an interstitial O2 molecule in amorphous In-Ga-Zn oxide (In:Ga:Zn = 5:1:6), at a site beside a void where it rests at charge 0 as a triplet O2 molecule, with O bonded to no metal, and O bonded to Zn at 2.32 Å, Fermi level at the conduction band minimum, against O2 gas by HISS (remark: a learned potential made the glass; not checked against measurements, and a related check on crystals missed; without dispersion; one site in one model; includes a lasting rearrangement of the glass) -> E^f (q = -2) -0.74 eV
diamond(111), with one H on each top C atom, after adsorbing 4.6 H per nm², reaction 1/2 H2(g) → H(surface), periodic surface cell, 0.88 nm² in area by r²SCAN+rVV10 (remark: this method missed its lab check on metals; a rebuilt layer, which a real surface needn't reach) -> mean reaction energy between zero coverage and this coverage 0.79 eV, incremental reaction energy, averaged from 2.3 per nm² up to this coverage 0.48 eV
pristine Ir(111), band of the symmetric C-H stretch of CH3 bonded to Si (3 modes per cell) at the reacting site before the step SiMe3* → SiMe2* + Me* (earlier: SiMe3(NMe2) dissociates at its bond to NMe2), computational cell 1.0 nm² in area by rev-vdW-DF2 -> mean bond distance of the stretching bonds 1.105 Å
wurtzite AlN in P63mc, Zr on Al's site, charge -1, spin 1, about C3v symmetry, nucleus: N with 3 Al at 1.85 Å and 1 Zr at 2.34 Å, 2.34 Å from the atom with the most spin by DFT-HSE06 -> isotropic hyperfine parameter A_iso of ¹⁴N -2.17 MHz, axial part b of the ¹⁴N hyperfine interaction (A∥ = a_iso + 2b) -0.54 MHz, e²Qq/h (¹⁴N) -0.07 MHz, Voronoi spin population of the atom 0.066 electrons, s-orbital spin population in the atom's PAW sphere -0.002 electrons, net p-electron spin within the atom's projector augmented-wave sphere 0.002 electrons
(101) surface of α-cristobalite SiO2 with 4.9 Q³ silanols/nm², band of the Si-O stretch of OH bonded to Hf and Si (mixed with the torsion of OH bonded to Si; 2 modes per cell) at the reacting site before the step Hf-O-H* + Zr(NMe2)4 → Hf-O-Zr(NMe2)3* + HNMe2 (earlier: HfCl4 binds at O-H and loses Cl as HCl, then H2O replaces the grafted group's Cl with OH, releasing HCl (three times)), computational cell 1.6 nm² in area by r²SCAN+rVV10 (remark: such values missed their lab check in r2SCAN+rVV10) -> intensity-weighted band centre (harmonic) 843 cm^-1, harmonic frequency with H replaced by D 720 cm^-1
bulk solid CrF3 in R-3c, etch reaction CrF3(s) + CH4(g) → CrF2(CH3)(g) + HF(g) by HSE06-D3(BJ)//r²SCAN+rVV10 (remark: only r2SCAN+rVV10 has a lab check's verdict) -> overall reaction energy per removed atom 4.75 eV
Al3Ni2 in No. 164, D513, tensile strain along [10-10], remaining stresses relaxed by DFT-r2SCAN -> ε_trans along [-12-10] at ε_axial = +1% -0.3 %, ε_trans along [-12-10] at ε_axial = +2.5% -0.7 %, ε_trans along [-12-10] at ε_axial = +5% -1.5 %, ε_trans along [-12-10] at ε_axial = +7.5% -2.4 %, ε_trans along [-12-10] at ε_axial = +10% -3.4 %, ε_trans along [-12-10] at ε_axial = +12.5% -4.5 %
polar Pca2₁ phase of HfO2 with 9.38 cat.% Ga and 9.38 cat.% V, fully relaxed (zero stress), one Hf26Ga3V3O64 SQS realization, single ferroelectric domain, Voigt axes 1 ∥ long lattice vector and 3 ∥ P counted from fluorite by r²SCAN+rVV10 (remark: not checked against measurements; uncertain, as one strain is very soft; functionals disagree widely) -> d33 piezoelectric coefficient -1.0 pm/V
the reaction RuCp2* → Ru(Cp)* + (Cp)* on Ru(10-15) precovered with 11.8 H per nm², 1.69 nm² cell by harmonic transition-state theory on rev-vdW-DF2 (remark: this method missed its lab check on clean surfaces' barriers; may be too fast, as any rise to the separated fragments isn't counted) -> log10 of the reactive sticking coefficient at 300 °C, neglecting site blocking by the layer 0.0
one Br atom on free-standing graphene with a divacancy rebuilt as three pentagons and three heptagons by rev-vdW-DF2 on r²SCAN+rVV10 geometries (remark: barely checked against measurements) -> binding energy at the most stable site (relative to the free atom, positive if bound) 1.37 eV, deepest-site energy with respect to half a Br2 molecule -0.13 eV, ΔE vs a pristine-sheet adatom (deepest site) -0.51 eV
gas-phase oxidative addition Cu(hfac) + HI → CuH(hfac)I, hfac: hexafluoroacetylacetonate by PW6B95-D3(BJ)//ωB97X-D3(BJ) (remark: the same calculation in ωB97M-V missed its lab check on transition metals' reaction enthalpies; a species has a lower, rearranged form; a species is a high-lying triplet, not what would really form) -> enthalpy change from reactants to products at 298 K 110.9 kJ mol⁻¹
polar Pca2₁ phase of ZrO2 with 6.25 cat.% Sr and 6.25 cat.% W, fully relaxed, single Zr28Sr2W2O64 SQS by r²SCAN+rVV10 (remark: not checked against measurements) -> cell parameter a 5.285 Å, lattice constant b 5.090 Å, unit-cell parameter c 5.113 Å
amorphous SiBCN containing 8 atomic percent hydrogen (modeled as Si28B24N54C8H10), reaction B-N + CH3OH → B-OCH3 + H-N of one molecule with one B-N bond, one reaction site selected for a low transition state, bond length 1.45 Å, 3 N on the attacked B, 1 H and 2 B on the leaving N, angles to that bond at N of 104° and 118° by rev-vdW-DF2 on r²SCAN+rVV10 geometries (remark: the same calculation in r2SCAN+rVV10 missed its lab check on reaction energies; the glass is a bond-switching model; this glass's gap and easiest reactions may be those of defects; the attacked bond doesn't fully break) -> energy of reaction from the separated gas molecule and glass, negative when energetically favored -2.12 eV
indium zinc oxide (amorphous, 1 In per 1 Zn), O atom (bonded to 3 In and 1 Zn; 2.49 Å from the defect) at interstitial H (charge -1; as a hydroxyl; nearest metals In at 2.5 Å, In at 2.7 Å, In at 2.8 Å, In at 2.8 Å and In at 3.1 Å) by HSE06 on r²SCAN geometries (remark: such values missed their lab check; a learned potential made the glass; it may ionize in a larger cell; metals trap two of the electrons, and in HSE06 such forms are almost never as stable as charge +1) -> ¹⁷O quadrupolar coupling constant C_Q -1.96 MHz
hydroxyl-covered wurtzite-type ZnO(0001) bearing 5.6 bridge-bonded OH groups per square nanometer, surface Zn atom (bonded to 3 O, and to Cl of the adsorbate; 1.3 Å below the adsorbate-free surface's top heavy atom) beside reacted SiH2Cl2 (split into ClH2Si (on O) and Cl (on Zn)), adsorbed at an areal density of 0.92/nm² by HSE06 ΔSCF on r²SCAN+rVV10 geometries (remark: its lab check passed, but had no case like this; the slab has an unscreened polarization field; the slab's own field lowers the top's lines by roughly 0.2 eV against the substrate's; its calibration, in a metal, may not carry over; other products may be lower) -> binding energy Eb of the zinc 2p3/2 level with respect to the vacuum level of the surface without adsorbates (calibrated to one measured line) 1024.42 eV
ZnSe (space group F-43m) doped with 3.4×10²⁰ cm⁻³ In occupying 1.56% of the Zn sublattice, neutral dopants arranged periodically, cell fixed to the undoped r2SCAN cell by DFT-r2SCAN (remark: not checked against measurements) -> mean linear eigenstrain of the cell 0.261 %, Δa/a per unit doping concentration 7.60 Å³, calculated lattice-strain component of ΔEg upon doping -0.034 eV
MgO, Mg-site Cu (Cu_{Mg}), net charge -1 e by DFT-r2SCAN (remark: such values missed their lab check, which had only other elements; the frozen core may make Mg's shifts 10 to 20% too large) -> average change in magnesium 2p binding energy from its perfect-crystal value for 9 atoms 2.9 Å from the defect center (initial-state approximation) -0.37 eV, average change in magnesium 2p binding energy from its perfect-crystal value for 2 atoms 4.2 Å from the defect center (initial-state approximation) -0.50 eV
clean gold (111) surface, ordered monolayer of the carboxylic acid C7H6O2 (R-COOH → RCOO* + ½ H2, R = phenyl), 3.43 molecules/nm², 1 per cell by rev-vdW-DF2 (remark: this kind of calculation missed its lab check; such changes were mostly too negative; without the herringbone reconstruction) -> change in work function after coating (Δφ) -1.00 eV
β-Ga2O3, S–vacancy complex (S_{O}–Vac_{Ga}), CN(Ga site) = 4 O at 1.84 Å on average, CN(O site) = 3 Ga at 1.91 Å on average, total moment 0 μ_B in the -1 charge state and 1 μ_B in the -2 charge state, using the metastable structure of the -1 charge state by HISS (remark: the same atoms are lower as another defect; one charge is never the lowest (negative U)) -> offset ΔQ of the potential energy curve minima for charge states -1 and -2 5.47 amu^½ Å, ΔR_max between charge states -1 and -2 0.81 Å
ligand exchange [TaO(OH)3(H2O)2] + C7H6O3 → [Ta(C7H4O3)(OH)3(H2O)] + 2 H2O in water, ligand, in any protonation state: salicylate by LC-ωPBE-D3(BJ)/SMD//B3LYP-D4 with no outer waters (remark: not checked against measurements, and ωB97M-V/SMD's mean absolute error on binding constants is 9.3 log units) -> log10 equilibrium constant (25 °C) 9.5
Zr(CH3C(CH2)CH3)Br3 adsorbed on Al-terminated D023-ZrAl3(110) by RPBE//rev-vdW-DF2 (remark: the same calculation in rev-vdW-DF2 missed its lab check) -> ΔE_form (ref. Zr(s), HBr(g), CH4(g), H2(g)) -1.39 eV
bare Co(0001) surface, Cl atom (bonded to 3 Co of the surface; one of 4 alike) of reacted SnCl4 (split into Sn (on Co) and 4 × Cl (on Co)), adsorbed at an areal density of 1.19/nm² by r²SCAN ΔSCF on r²SCAN+rVV10 geometries (remark: not checked against measurements; other products may be lower) -> Cl 2p3/2 binding energy shift relative to Cl bonded to Sn in gas-phase SnCl4 (work function of the adsorbate-free surface added) -2.60 eV, Cl 2p3/2 BE shift, initial-state part (adsorbate-free surface WF added, reference: Cl bonded to Sn in gas-phase SnCl4) 0.22 eV, electronic relaxation part of the work-function-corrected chlorine 2p3/2 XPS shift vs. Cl attached to Sn in SnCl4 vapour (Φ of the adsorbate-free surface added) -2.82 eV
clean rhodium (111) surface, ordered monolayer of the phosphonic acid C4H11O3P (R-PO(OH)2 → RPO3H* + ½ H2, R = butyl), 4.6 molecules/nm², 2 per cell by rev-vdW-DF2 (remark: not checked against measurements) -> monolayer formation energy per molecule from the uncoated substrate and the vapor (negative values favorable) -1.73 eV, areal reaction energy ΔE/A (uncoated surface and gas as reference, ΔE < 0 favorable) -7.9 eV/nm², substrate workfunction (WF) before SAM deposition 5.46 eV
SiH3SiHSiH3–H bond-breaking step Si3H8* → SiH3SiHSiH3* + H* on Si-terminated TaSi2(10-12) with 3.9 N(CH3)2 nm⁻² preadsorbed, slab area 1.53 × 10⁻¹⁴ cm² per cell by harmonic transition-state theory on optB88-vdW//rev-vdW-DF2 (remark: the same calculation in rev-vdW-DF2 missed its lab check on clean surfaces' barriers; the surface itself rearranges; the layer rearranges into a higher form than its reference, and a lower one may exist; an adsorbed state may be short-lived; the saddle has no imaginary mode on a rigid slab; the saddle is mainly another motion than the bond's breaking) -> log10(k_rev/s⁻¹) at 300 °C, per site at unit coverages -0.4
h-BN in No. 194, C–O complex (C_{N}–O_{N}), expt. lattice, Q = 0 by DFT-r2SCAN (remark: such values missed their lab check) -> N 1s binding energy shift from the defect-free crystal in the initial-state approximation, for one atom 2.2 Å from the defect centre (lower value of 2 site types at this distance) 0.02 eV, initial-state chemical shift of the nitrogen 1s binding energy, referenced to the perfect lattice, for the atom with the higher value of 2 distinct kinds lying 2.2 Å from the centre of the defect 0.09 eV, average change in nitrogen 1s binding energy from its perfect-crystal value for 2 atoms 3.3 Å from the defect center (initial-state approximation) 0.52 eV, average change in nitrogen 1s binding energy from its perfect-crystal value for 2 atoms 3.4 Å from the defect center (initial-state approximation) -0.41 eV, initial-state N 1s core-level binding energy shift relative to the pristine crystal for an atom 3.7 Å from the defect center 0.56 eV, initial-state N 1s core-level binding energy shift relative to the pristine crystal for an atom 3.8 Å from the defect center -0.47 eV
bare TiN(100), ordered monolayer of the thiol C12H23F3S (R-SH → RS* + ½ H2, R = 12,12,12-trifluorododecyl), 3.2 molecules per nm², 2 per cell by r²SCAN+rVV10 on rev-vdW-DF2 geometries (remark: not checked against measurements) -> monolayer formation energy per molecule from the uncoated substrate and the vapor (negative values favorable) -2.31 eV, substrate workfunction (WF) before SAM deposition 2.79 eV
Si(100)-(2×1), with one H on each dimer atom, surface Si atom (bonded to H and 2 Si, and to N of the adsorbate; 0.1 Å above the adsorbate-free surface's top heavy atom; one of 2 alike) beside reacted NO (inserted into a surface Si-Si bond), coverage 0.85 per nm² by HSE06 ΔSCF on r²SCAN+rVV10 geometries (remark: its lab check passed, but had no case like this; other products may be lower) -> binding energy Eb of the silicon 2p3/2 level with respect to the vacuum level of the surface without adsorbates (calibrated to one measured line) 104.75 eV, silicon 2p3/2 core-electron binding energy shift (ΔCEBE) from the same level in the substrate 0.84 eV
amorphous indium gallium zinc oxide with an atomic ratio of In:Ga:Zn = 2:1:2, Zn atom (bonded to 3 O and 1 H; to 4 O without the defect; 1.75 Å from the defect) at an O vacancy holding one H (charge +1; as H on metal; the missing O was bonded to 1 In and 3 Zn; nearest metals Zn at 1.9 Å, Zn at 2.3 Å, Zn at 2.5 Å, In at 2.8 Å and Zn at 3.8 Å) by LAK on r²SCAN geometries (remark: such values missed their lab check; a learned potential made the glass; the sign means little, as η is near 1) -> ⁶⁷Zn quadrupolar coupling constant C_Q 16.7 MHz
adsorbate-free Ge(100) with buckled Ge-Ge dimers in a p(2×2) arrangement, C atom (in CH3In; bonded to 3 H and In) of the adsorbed product of the step InMe2* → InMe* + Me* (earlier: InMe3 dissociates at its bond to Me), adsorbed at an areal density of 0.78/nm² by r²SCAN on r²SCAN+rVV10 geometries (remark: the product may have lower forms) -> C Bader charge (ground state) -0.39 e, Bader atomic charge q(C) in the core-hole final state, hole charge counted -1.19 e, number of electrons gained by the adsorbate on core-hole formation from Bader analysis, which overestimates the charge transfer 0.47
amorphous indium gallium zinc oxide with an atomic ratio of In:Ga:Zn = 3:2:1, O atom (neighbours Ga at 1.85 Å (which has 4 O), Zn at 1.95 Å (4 O), In at 2.23 Å (5 O); 2.53 Å from the defect) at interstitial H (charge -1; as H on metal; nearest metals In at 1.8 Å, Zn at 2.1 Å, Ga at 2.7 Å, Zn at 3.1 Å and Ga at 3.5 Å) by HSE06 ΔSCF on r²SCAN geometries (remark: not checked against measurements; a learned potential made the glass; usually not the lowest form at this charge; without the cell's charged background, about 0.2 eV higher per unit of positive charge) -> O 1s XPS binding energy shift vs. the mean over O atoms in the defect-free film -0.42 eV
amorphous indium gallium zinc oxide with an atomic ratio of In:Ga:Zn = 1:1:2, Zn atom (bonded to 4 O; to 5 O without the defect; 2.18 Å from the defect) at an O vacancy with one H 3.1 Å away (charge -1; as H on metal; the missing O was bonded to 1 In, 1 Ga and 2 Zn; the metals nearest to the vacant site are In at 1.7 Å, In at 2.1 Å, Zn at 2.2 Å, Ga at 2.7 Å and Zn at 3.2 Å) by LAK on r²SCAN geometries (remark: such values missed their lab check; a learned potential made the glass; metals trap two of the electrons, and in HSE06 such forms are almost never as stable as charge +1; includes a lasting rearrangement of the glass) -> ⁶⁷Zn quadrupolar coupling constant C_Q 43.6 MHz
unmodified RuAl (110) surface, ordered monolayer of the alcohol C8H18O (R-OH → RO* + ½ H2, R = octyl), 5.32 molecules/nm², 2 per cell by optB88-vdW on rev-vdW-DF2 geometries (remark: this kind of calculation missed its lab check; r2SCAN+rVV10's magnetism here may be an artefact; such changes were mostly too negative; noisy by about 0.05 eV) -> change in work function after coating (Δφ) -2.16 eV